Mo2SSe3 (#31), As_Se center (site 1 of 3), 1 of 12 replaced by PET-OMat-S+D3(BJ) (machine-learned potential) → substitution energy 1.15 eV
Ba2CaF6 (P-3m1), (11-20) surface, 8.5 Å film by HSE06@PBE → calculated band gap 7.54 eV
magnesium metavanadate (MgV2O6) (#12), (110) face, 9.8 Å thick film by GGA-PBEsol → ionization potential 7.43 eV
Hg3CdTe4 (#221) by PET-OMat-S (machine-learned potential) → bulk modulus 49 GPa
Si3GeSn2 (P3m1) by PET-OMAD-S (machine-learned potential) → shear modulus (Hill average) 28.24 GPa, Young's modulus (Hill average) 73.25 GPa, elastic constant C11 91.63 GPa, elastic constant C12 39.59 GPa, elastic constant C13 40.63 GPa, elastic constant C33 120.9 GPa
Ni4HfAs2 (#136), Hf_Ni× center, 28-atom cell, chemical potentials of the pure elements by r²SCAN → formation energy 0.27 eV
PbSiCSn (#25), sheet, 1-layer slab by rev-vdW-DF2 → formation energy 0.44 eV/atom
cubic lanthanum trihydride, (110) face, 5.8 Å thick film by r²SCAN → ionization potential 2.71 eV
Zn2Mg2STe3 (#25) by GGA-PBEsol → formation energy -0.69 eV/atom
C4Si (#166), (10-11) face, 7.1 Å thick film by PET-OMAD-S (machine-learned potential) → surface energy 1.89 J/m2
Ge7SeTe6 (#146), Ge_Te× center (site 1 of 2), 28-atom cell, chemical potentials of the pure elements by GGA-PBEsol (remark: doubtful) → formation energy 1.07 eV
anatase-type iridium dioxide, (001) face, 4.8 Å thick film by MACE-MPA-0 (machine-learned potential) → surface energy 1.22 J/m2